Calculated properties

r2SCAN+U+rVV10 run on RbMgMnCl5 (space group C2/c) finished: mean Bader charge on rubidium atoms = 0.87 e, mean Bader charge on magnesium atoms = 1.75 e, mean Bader charge on manganese atoms = 1.42 e, mean Bader charge on chlorine atoms = -0.81 e
r2SCAN+rVV10 run on TaSe2 (tantalum(IV) selenide) (space group Pm) finished: mean Bader charge on tantalum atoms = 1.64 e, mean Bader charge on selenium atoms = -0.82 e